We ran PET-OMat-S (machine-learned potential) on ZnCdC2S6 (No. 148) and found that its volume is 19.2 Å³ per atom.
We ran HSE on huebnerite WMnO4 (in the ferromagnetic phase) and found that its calculated band gap is 2.17 eV.
When ilmenite-type LiAsO3 (No. 148) (+1.6% isotropic strain within the (0001) plane) is calculated with r²SCAN, the calculated smallest direct gap is 4.073 eV.
We ran DFT-LDA on SnGe6Si (Cm) (+3% biaxial strain in the (001) plane) and found that its volume is 24.5 Å³ per atom.
When Si5C3Ge2 (No. 160) (P = 2.5 GPa) is calculated with GGA-PBEsol, the volume is 13.3 Å³ per atom.
We ran RPBE on AlScN2 (No. 123) ([100] axis strained uniaxially by +1%) and found that its volume is 10.5 Å³ per atom.
When W3CsCl9 (No. 147) (+1.6% isotropic strain within the (0001) plane) is calculated with r²SCAN, the strain normal to the (0001) plane is -1.053 %.
We ran GGA-PBE on TiHfPb2S6 (No. 25) and found that its lattice constant a is 4.778 Å, its lattice constant b is 9.491 Å, its lattice constant c is 5.706 Å, its density is 5.346 g/cm³ and its mean distance to the nearest neighbour is 2.451 Å.
We ran PBE+D3(BJ) on SiSe2 (No. 164) and found that its calculated smallest direct gap is 1.125 eV.
We ran r²SCAN on V2S5 (No. 65) and found that its magnetic moment is 0.07 μB per atom.
When ZrSiC2 (No. 160) is calculated with r²SCAN (remark: without LO-TO splitting), the highest zone-center phonon is 777 cm⁻¹.
We ran PET-OMat-S (machine-learned potential) on Ni2NBr (P3m1) and found that its lowest optical phonon at the zone centre (negative if imaginary) is -55.25 cm⁻¹.